naldrettite (Pd2Sb) | MACE-MPA-0 (machine-learned potential) | volume: 18 Å³/atom
lithium calcium silver antimonide Li2CaAg2Sb2 (space group R-3m) | DFT-r2SCAN | electronic DOS in a window of about ±0.2 eV centered on the Fermi energy: 0.114 states/eV per atom
TaNb7N4 (space group P3m1) | rev-vdW-DF2 | electronic DOS in a window of about ±0.4 eV centered on the Fermi energy: 0.441 states/eV per atom
ScBi3Sb2Se9 (space group P3m1) | vdW-DF2 | formation enthalpy: -0.5 eV/atom
Co6RhNi (space group Pmm2) | DFT-r2SCAN | mass per unit volume: 9.598 g cm⁻³ | avg. NN distance r_NN: 2.461 Å | unit-cell parameter a: 2.527 Å | cell length b: 8.131 Å | unit cell dimension c: 4.338 Å | mean distance between the rhodium site and the 12 closest atoms: 2.534 Å
Ag2BaGeSe3S (space group Cm) | PET-MAD-S 1.6 (machine-learned potential) | volume: 26 Å³/atom
HfFe4Al (space group F-43m), spins parallel | DFT-PBEsol | unit-cell parameter a: 6.715 Å | mass per unit volume: 9.408 g cm⁻³ | avg. NN distance r_NN: 2.500 Å
HfTiRh6 (space group P4/mmm), -1.2% biaxial strain in the (001) plane | DFT-PBEsol | volume: 14 Å³/atom
lead zinc sulfide Pb3ZnS4 (space group P-43m) | MACE-MPA-0 (machine-learned potential) | elastic stiffness constant C11: 43.77 GPa | elastic stiffness constant C12: 34.08 GPa | elastic stiffness constant C44: -8.14 GPa
titanium aluminum carbide Ti5Al2C3 (space group R-3m) | LAK (remark: doubtful: it includes the strain energy of another functional's geometry) | formation enthalpy: -0.8 eV/atom
HgCd2S2Te (space group Cm), at p = 3 GPa | PET-OMat-S (machine-learned potential) | volume: 28 Å³/atom
lead cadmium tin selenide PbCdSn2Se4 (space group Fmmm) | DFT-r2SCAN | electronic DOS in a window of about ±0.4 eV centered on the Fermi energy: 0.074 states/eV per atom